V2Ru in I4/mmm, No. 139, substitutional palladium on the ruthenium site (Pd_Ru), substituted fraction x = 1/9; DFT-HSE06; average DOS within approximately ±0.4 eV of the Fermi level: 0.659 states/eV per atom
Pd4Pt4In in I4/mmm, No. 139; DFT-PBEsol; average DOS within approximately ±0.4 eV of the Fermi level: 1.017 states/eV per atom; modulus of rigidity (Hill average): 68.03 GPa; Hill Young's modulus E_H: 185.4 GPa; elastic constant C11: 319.4 GPa; elastic constant C12: 153.9 GPa; elastic constant C13: 200.3 GPa
VMo2TaS8 in Pmm2, No. 25, neutral molybdenum vacancy defect (Va_Mo) (site 2 of 2), 24 atoms/cell; BEEF-vdW (remark: doubtful: the cell, or its vacuum, may be too small for this result); average DOS within approximately ±0.4 eV of the Fermi level: 0.403 states/eV per atom
α-Sr2VO4 in I4/mmm, No. 139, substitutional phosphorus on the oxygen site (P_O) (next to 1 V), substituted fraction x = 1/20; DFT-r2SCAN; average DOS within approximately ±0.4 eV of the Fermi level: 0.242 states/eV per atom; spin polarisation of the electronic states near the Fermi level: 89.95 %; total spin magnetic moment of the cell: 3.985 Bohr magnetons; maximum atom-resolved spin moment: 0.760 Bohr magnetons
HfZrCu2Sn4 in P4mm, No. 99, neutral zirconium vacancy defect (VZr), 32 atoms/cell; DFT-r2SCAN; average DOS within approximately ±0.4 eV of the Fermi level: 0.406 states/eV per atom
W2TiMoS8 in P3m1, No. 156, substitutional bismuth on the molybdenum site (BiMo), substituted fraction x = 1/4; r2SCAN+D3(BJ); average DOS within approximately ±0.4 eV of the Fermi level: 0.229 states/eV per atom
MoCo3Si2Ge2 in P1; DFT-r2SCAN; average DOS within approximately ±0.4 eV of the Fermi level: 0.737 states/eV per atom; mixing enthalpy with respect to R3 MoCo3Si4 and R3 MoCo3Ge4: 27.07 meV/atom
ScIrCoB2 in I-4m2, No. 119; DFT (LDA); average DOS within approximately ±0.4 eV of the Fermi level: 0.483 states/eV per atom
Sc3As2Se in C2/m, Sn substituting for As, 1 in 10; DFT-HSE06; average DOS within approximately ±0.4 eV of the Fermi level: 0.232 states/eV per atom
Ru3CoNi2Al6 in Amm2, Pd substituting for Ru (next to 8 Al, 2 Co, 1 Ni and 3 Ru), 1 in 6; DFT-PBEsol; average DOS within approximately ±0.4 eV of the Fermi level: 0.395 states/eV per atom
Ti3Pt2Ga in P4/mmm, No. 123, neutral gallium-on-platinum antisite (GaPt), 24 atoms/cell; TASK; average DOS within approximately ±0.4 eV of the Fermi level: 0.816 states/eV per atom
Sc6PTe3Se2 in C2/m; SOGGA; average DOS within approximately ±0.4 eV of the Fermi level: 0.478 states/eV per atom